According to r²SCAN on r²SCAN+rVV10 geometries, a surface O atom (bonded to H and 2 Al, and to Mo of the adsorbate; level with the adsorbate-free surface's top heavy atom) beside the adsorbed product of the step O-H* + O-MoF5* → (O)2MoF4* + HF (earlier: MoF6 binds at O-H and loses F as HF) on hydroxylated α-Al₂O₃(0001) surface with 15.3 bridging OH groups per nm² (adsorbed at an areal density of 0.73/nm²) (remark: the product may have lower forms) has a ground-state Bader charge of O of -1.43 e and a final-state Bader charge of O, including the core-hole charge of -0.91 e.
According to r²SCAN on r²SCAN+rVV10 geometries, an O atom (in a molecule with no bond to the surface; bonded to H and C; donating an H bond to N) of intact adsorbed HCOOH on a-Si₃N₄ with 4.3 NH₂ sites and 4.3 NH sites per nm² of surface (adsorbed at an areal density of 0.86/nm²) (remark: one small patch, and a learned potential made the glass; the surface is metastable, as it has a lower form) has a ground-state Bader charge of O of -1.25 e, a final-state Bader charge of O, including the core-hole charge of -0.72 e and a number of electrons gained by the adsorbate on core-hole formation from Bader analysis, which overestimates the charge transfer of 0.18.
According to r²SCAN, Zn_Ti in rutile (TiO₂) (charge state 0) has a Bader charge of one O atom 4.7 Å from the defect center of -1.15 e.
At the r²SCAN level, F on O's site in HfZrO4 (space group Pc) (polar orthorhombic phase, Hf and Zr in alternate (001) planes, charge +1, on the O site with 2 Hf at 2.04 to 2.13 Å and 1 Zr at 2.17 Å) shows an avg. Bader charge (2 O sites, 2.8 Å from defect center) of -1.33 e, a Bader charge of one O atom 2.9 Å from the defect center of -1.32 e, a Bader charge of one O atom 3.0 Å from the defect center of -1.32 e, a Bader charge of one O atom 3.1 Å from the defect center of -1.34 e, a Bader charge of one Zr atom 3.2 Å from the defect center of 2.67 e and a Bader charge of one O atom 3.4 Å from the defect center of -1.33 e.
According to r²SCAN on r²SCAN+rVV10 geometries, a surface O atom (bonded to Hf, and to Hf of the adsorbate; accepting an H bond from O; 0.1 Å above the adsorbate-free surface's top heavy atom) beside the adsorbed product of the step O-H* + Hf(MeCp)2Me(OMe) → O-Hf(MeCp)2Me* + MeOH on hydroxylated (-111) face of monoclinic-phase HfO₂ bearing 2.3 terminal and 2.3 bridging OH groups per square nanometer (adsorbed at an areal density of 0.76/nm²) (remark: the product may have lower forms) has a ground-state Bader charge of O of -1.26 e and a final-state Bader charge of O, including the core-hole charge of -0.76 e.
At the r²SCAN level, an O atom (bonded to 1 Ti at 1.87 Å and 2 Zr at 2.14 to 2.25 Å; 2.0 Å into the amorphous ZrO2 from the electrode's outer plane) in a stack of TiN(001)–amorphous ZrO₂–TiN(001) junction with O added at an areal density of 5.2 nm⁻² (remark: one small model of the interface) shows a ground-state Bader charge of O of -1.27 e and an electron gain Δn at the core-hole site (bands within ~1 eV of EF) of 0.00.
According to r²SCAN on r²SCAN+rVV10 geometries, a surface O atom (bonded to Si, and to O of the adsorbate; 1.8 Å below the adsorbate-free surface's top heavy atom) beside adsorbed atomic O on α-quartz SiO₂(0001) with a geminal silanol density of 9.7 nm⁻² (adsorbed at an areal density of 0.70/nm²) (remark: at best metastable, as a reacted form is lower; a bond of the surface opens; less sure, as electrons probably drifted into a level that the hole pulls down) has a final-state Bader charge of O, including the core-hole charge of -0.47 e.
At the r²SCAN on r²SCAN+rVV10 geometries level, an O atom (in C3H5O2; bonded to C, and to Ta of the surface; one of 2 alike) of reacted EtCOOH (split into C3H5O2 (on Ta) and H (on Ta)) on clean c-TaN(100) with a distorted structure (adsorbed at an areal density of 0.65/nm²) (remark: the thin slab distorts; the surface is metastable, as it has a lower form; other products may be lower) shows a ground-state Bader charge of O of -1.24 e, a final-state Bader charge of O, including the core-hole charge of -0.75 e, a number of electrons gained by the adsorbate on core-hole formation from Bader analysis, which overestimates the charge transfer of 0.59 and a highest minus lowest initial-state O 1s core-level shift (CLS) among like atoms of 0.07 eV.